First-principles data

We ran hybrid DFT (HSE06) on LaLuPt$_{2}$ [Amm2, no. 38] and found that its density of states within about 0.2 eV of the Fermi level is 0.496 states/eV per atom, its mean Fermi velocity is 5.580 10⁵ m/s, its shear modulus (Hill average) is 31.60 GPa, its Young's modulus (Hill average) is 85.63 GPa, its Poisson's ratio (Hill average) is 0.355 and its longitudinal speed of sound in a polycrystal is 3.336 km/s.

We ran hybrid DFT (HSE06) on Pd5InSe [P4/mmm] and found that its density of states within about 0.2 eV of the Fermi level is 0.332 states/eV per atom.